{"formula": "Si2Ta", "sg": "#180", "case": "diffusion of interstitial boron", "xc": "RPBE on rescaled r²SCAN geometries", "remark": "not checked against measurements; by separate channels that join only at a higher energy", "energy barrier to diffusion parallel to the (001) plane uncorrected for zero-point vibrations [eV]": 1.82, "Em in the (001) plane (incl. r2SCAN ZPE) [eV]": 1.79}
{"formula": "N3Ta4", "sg": "#139", "case": "diffusion of interstitial hydrogen", "xc": "PBEsol on rescaled r²SCAN geometries", "remark": "not checked against measurements", "energy barrier to diffusion parallel to the (001) plane uncorrected for zero-point vibrations [eV]": 3.20, "Em in the (001) plane (incl. r2SCAN ZPE) [eV]": 3.29}
{"formula": "Zr", "sg": "P63/mmc", "case": "B migration by the interstitial mechanism", "xc": "RPBE on rescaled r²SCAN geometries", "remark": "the same calculation in r2SCAN missed its lab check on diffusivities", "energy barrier to diffusion parallel to the (001) plane uncorrected for zero-point vibrations [eV]": 1.47, "Em in the (001) plane (incl. r2SCAN ZPE) [eV]": 1.43}
{"formula": "Ti2AlN", "sg": "P63/mmc", "case": "B migration by the interstitial mechanism", "xc": "r2SCAN meta-GGA", "remark": "not checked against measurements", "energy barrier to diffusion parallel to the (001) plane uncorrected for zero-point vibrations [eV]": 1.15, "Em in the (001) plane (incl. ZPE) [eV]": 1.14}